Computed values

rearranged form of amorphous Si3N4 with NH2 and NH, one impact of a neutral 5 eV O atom, incident along the normal, on a line that passes 1.12 Å from N 4.2 Å below the top and 0.41 Å from Si 5.2 Å below the top, slab at 0 K, at the moment of the greatest force on the projectile
functional: r²SCAN molecular dynamics
remark: one trajectory, not a mean; a learned potential made the glass
force F exerted on the projectile: 14.4 eV/Å
instantaneous distance of the projectile from the nearest nitrogen atom: 1.40 Å
depth of the projectile relative to the highest host atom (positive below, negative above): 3.92 Å

Si0.5Ge0.5(100)-(2×1):Cl surface with one Cl bonded to each dimer atom, one impact of a neutral 35 eV Ar atom, normal incidence, aimed 0.1 Å from the highest Si atom, on a line passing 0.64 Å from an Cl 1.9 Å above the top and 0.10 Å from an Si at the top, slab at 0 K, at the moment of greatest force on the projectile
functional: r²SCAN molecular dynamics
remark: one trajectory, not a mean
force F exerted on the projectile: 39.1 eV/Å
instantaneous distance of the projectile from the nearest chlorine atom: 1.56 Å
kinetic energy of the projectile: 11.87 eV

H/Si(111) at 1 ML on top Si sites with 5.2 H atoms per nm² swapped for Cl, one impact of a neutral 50 eV Ar atom, normal incidence aimed 1.16 Å from Cl and 1.16 Å from Si, these being 2.0 Å above and 0.1 Å below the top respectively, slab at 0 K, at F_max on the projectile
functional: r²SCAN molecular dynamics
remark: one trajectory, not a mean
force F exerted on the projectile: 33.6 eV/Å
instantaneous distance of the projectile from the nearest chlorine atom: 1.62 Å
kinetic energy of the projectile: 32.79 eV

initially bare TiN(100), after 5.6 exchanges per nm² of N for O, one impact of a neutral 25 eV Ar atom, normal incidence, impact line 1.02 Å from a top O atom and 1.35 Å from a Ti atom 0.2 Å below the top, slab at 0 K, at peak force on the projectile
functional: r²SCAN molecular dynamics
remark: one trajectory, not a mean
force F exerted on the projectile: 24.8 eV/Å
instantaneous distance of the projectile from the nearest titanium atom: 1.75 Å
depth of the projectile relative to the highest host atom (positive below, negative above): -0.76 Å
kinetic energy of the projectile: 6.65 eV